First-principles data

- Si-site B at the commensurate tetragonal MoSi2(110)/TiN(111) heterointerface, N-terminated on the TiN side, solute substitution for Si at a distance of 1.3 Å from the interface plane, one solute per 0.71 nm², 4:9 surface-cell coincidence, 0.1° rotation, strain on TiN 0.9% and 0.6%: r2SCAN meta-GGA (remark: not checked against measurements; an idealized interface, with no sites tried inside the TiN) segregation energy from a substitutional site in bulk MoSi2 (negative if bound) -0.36 eV
- Al on the Mo site at the (112)[1-10] symmetric tilt grain boundary in C11b MoSi2, substitutional at the most open Mo site, one solute per 0.82 nm²: r2SCAN meta-GGA (remark: not checked against measurements) segregation energy from a substitutional site in bulk MoSi2 (negative if bound) -1.16 eV